The F_Te defect in marcasite-type OsTe₂ was studied in r2SCAN with HSE06 band edges (remark: further charges may be stable), where its transition level above valence band (+1/0) equals 0.37 eV, its transition level below conduction band (+1/0) equals 0.75 eV, its transition level above valence band (0/-1) equals 0.57 eV and its transition level below conduction band (0/-1) equals 0.56 eV.

The Cl_Se defect in γ-GaSe (Wyck. 3a, frac. coords. 0 0 0.48) was studied in r2SCAN+rVV10 with HSE06 band edges, where its transition level above valence band (+1/-1) equals 1.14 eV and its transition level below conduction band (+1/-1) equals 0.70 eV.

Within r2SCAN+rVV10 with HSE06 band edges, the Va_Ag defect in AgZn₂AlTe₄ (I4̄2m) is found to have a transition level above valence band (0/-1) of 0.05 eV and a transition level below conduction band (0/-1) of 2.03 eV.

Ca_Hf-Liᵢ in monoclinic HfO₂ was studied in HSE06 (remark: the host may rearrange around Ca_Hf–Li_i(+1)), where its transition level above valence band (+1/-1) equals 0.91 eV and its transition level below conduction band (+1/-1) equals 4.78 eV.